Calculated properties

Ga vacancy (V_Ga) near the heterojunction of pseudomorphic Al0.25Ga0.75N with GaN(0001), 6.1 Å into Al0.25Ga0.75N from interface 2, the N-polarity (000-1) surface of GaN adjoining Al0.25Ga0.75N, 4 N first neighbours; HSE06 (remark: one site in one model; this method missed its lab check); one third of the trace of the 14N hyperfine tensor A, atom with the most spin, charge state -2 35.2 MHz
missing O atom with N added, near the boundary of amorphous SiO2 on amorphous InGaZnO4, 3.1 angstroms inside the InGaZnO4 (amorphous) from interface 2; HSE06 (remark: one site in one model; this method missed its lab check); one third of the trace of the 14N hyperfine tensor A, atom with the most spin, charge state 0 30.0 MHz
an O vacancy with 2 N in place of 2 O beside it near the interface of amorphous HfO2 on amorphous SiO2, 0.3 Å into the amorphous HfO2 from interface 1; HSE06 (remark: one site in one model; involves a charge at which two N have bonded as N2 or its anion; the defect moves or rebonds away from this site; this method missed its lab check); one third of the trace of the 14N hyperfine tensor A, atom with the most spin, charge state +5 16.5 MHz
an O vacancy with 2 N in place of 2 O beside it near the interface of orthorhombic Hf0.5Zr0.5O2(100) on amorphous SiO2, 0.3 Å into the orthorhombic Hf0.5Zr0.5O2 from interface 1; HSE06 (remark: one site in one model; the defect moves or rebonds away from this site; this method missed its lab check); one third of the trace of the 14N hyperfine tensor A, atom with the most spin, charge state +1 28.4 MHz
Ga_Si near the interface of the Si3N4-capped polar faces of GaN, 5.0 Å into the amorphous Si3N4 from interface 2, the N face, (000-1), of GaN against Si3N4, at a site bonded to 4 N; HSE06 (remark: one site in one model; this method missed its lab check); one third of the trace of the 14N hyperfine tensor A, atom with the most spin, charge state 0 20.8 MHz
an O vacancy with added N near the interface of amorphous HfO2 on amorphous Al2O3, 0.1 Å into the amorphous Al2O3 from interface 1; HSE06 (remark: one site in one model; this method missed its lab check); one third of the trace of the 14N hyperfine tensor A, atom with the most spin, charge state +4 41.2 MHz
defect complex of N_O and H near the interface of amorphous Al2O3 on amorphous InGaZnO4, 2.7 angstroms inside the Al2O3 (amorphous) from interface 1; HSE06 (remark: one site in one model; this method missed its lab check); one third of the trace of the 14N hyperfine tensor A, atom with the most spin, charge state +1 28.1 MHz
O vacancy with 2 N in place of 2 O beside it near the interface of Al2O3 on GaN(0001), Al2O3/GaN interface #1 (Ga-polar, (0001)), 0.8 Å on the amorphous Al2O3 side; HSE06 (remark: one site in one model; this method missed its lab check); one third of the trace of the 14N hyperfine tensor A, atom with the most spin, charge state +1 27.0 MHz
N_O near the a-Al2O3/a-InGaZn4O7 interface, distance to interface 1 = 6.4 Å, in a-InGaZn4O7, nearest neighbors 1 × Ga, 1 × In, 2 × Zn; HSE06 (remark: one site in one model; this method missed its lab check); one third of the trace of the 14N hyperfine tensor A, atom with the most spin, charge state 0 26.7 MHz
Se vacancy decorated with N near the amorphous Al2O3/monolayer WSe2 interface, located in the single layer of WSe2, 1.6 Å off interface #1; HSE06+D3(BJ) (remark: one site in one model; this method missed its lab check); one third of the trace of the 14N hyperfine tensor A, atom with the most spin, charge state 0 29.3 MHz
NH-decorated S vacancy near the interface of amorphous HfO2 on a MoS2 monolayer, located in the single layer of MoS2, 1.5 Å off interface #1; HSE06+D3(BJ) (remark: one site in one model; the passivant doesn't stay bonded at the defect; this method missed its lab check); one third of the trace of the 14N hyperfine tensor A, atom with the most spin, charge state +1 25.4 MHz